Computed values

- C<sub>14</sub>H<sub>20</sub>CoN<sub>8</sub>O<sub>8</sub> (P-1, no. 2): r²SCAN+rVV10 electrons per atom (filled shells, Co 3d) 7.2, band centre from the valence band top (filled shells, Co 3d) -1.76 eV, electrons per atom (filled shells, C 2p) 2.4, band centre from the valence band top (filled shells, C 2p) -6.88 eV, electrons per atom (filled shells, O 2p) 4.9, band centre from the valence band top (filled shells, O 2p) -5.38 eV
- Rb2BeSe2 (Ibam): DFT-HSE06 computed least direct gap 3.73 eV, computed band gap with spin-orbit coupling 3.47 eV
- Ni<sub>3</sub>Ge<sub>2</sub>S<sub>2</sub> (R-3m, no. 166): DFT-r2SCAN states at the Fermi level per eV per atom of its element (Ni 3d) 0.81, states at the Fermi level per eV per atom of its element (Ge 4s) 0.16, states at the Fermi level per eV per atom of its element (Ge 4p) 0.18, states at the Fermi level per eV per atom of its element (S 3p) 0.39
- C<sub>11</sub>H<sub>8</sub>O<sub>4</sub> (P-1, no. 2): DFT-HSE06 computed least direct gap 3.44 eV, computed band gap with spin-orbit coupling 3.16 eV
- ErSeI (Pmmn, no. 59): r²SCAN+rVV10 shifted to the HSE06 gap refractive index at 589 nm (along a) 2.46, refractive index at 589 nm (along b) 2.47, refractive index at 589 nm (along c) 2.33
- skutterudite Co2Ge3S3 (R-3): DFT-r2SCAN band centre from the valence band top (filled shells, S 3p) -4.55 eV
- La<sub>2</sub>ScRh<sub>4</sub>As<sub>3</sub> (P-4m2, no. 115): DFT-r2SCAN interband ε2 (3 eV) 15, interband ε2 (5 eV) 10
- MgMnO2 (Fd-3m): r²SCAN+U shifted to the HSE06 gap onset of direct absorption at 10 per μm 5.34 eV, direct absorption at 589 nm 0.00 per μm, efficiency of an ideal solar cell 0.5 μm thick by direct absorption 0.0 %
- La<sub>3</sub>Pd<sub>7</sub>Cu<sub>2</sub> (R-3m, no. 166): DFT-r2SCAN unscreened plasma energy of free electrons 2.88 eV, least unscreened plasma energy over polarisations 2.51 eV, lowest plasmon 9.24 eV, plasmonic quality −ε1/ε2 at 633 nm 0.04, sunlight absorbed by an opaque piece 42 %, daylight through a 10 nm film 22 %
- RaCoP<sub>2</sub>O<sub>7</sub> (P-1, no. 2): DFT-HSE06 computed band gap 4.95 eV
- rhombohedral Fe<sub>2</sub>(SO<sub>4</sub>)<sub>3</sub>: r²SCAN+U shear modulus 35.6 GPa, Young's modulus 86.9 GPa, Poisson ratio 0.22, density 3.02 g/cm³, hydrostatic bulk modulus 51.4 GPa, universal anisotropy index 0.48 [observed: density 3.1 g/cm³ (rhombohedral, 298 K)]
- BaMg<sub>2</sub>Pd (Cmcm, no. 63): DFT-r2SCAN formation energy -0.43 eV/atom
- Y2Ni3 (Cmce): DFT-r2SCAN formation energy -0.36 eV/atom
- BaCa<sub>7</sub>Mg<sub>5</sub> (Imm2, no. 44): DFT-r2SCAN mean Bader basin volume (Ba) 38.5 Å³, mean Bader basin volume (Ca) 24.1 Å³, mean Bader basin volume (Mg) 52.3 Å³
- YPd<sub>2</sub>Au (P4/mmm, no. 123): DFT-r2SCAN interband ε2 (0.5 eV) 9.3, interband ε2 (0.75 eV) 20, interband ε2 (1 eV) 29, interband ε2 (1.25 eV) 34, interband ε2 (1.5 eV) 35, interband ε2 (2 eV) 22
- Sc2ZrIr3 (P4/mmm): DFT-r2SCAN absorption of a small sphere in water (400 to 700 nm) 18 μm²/μm³, absorption of a small sphere in water (700 to 1350 nm) 4.2 μm²/μm³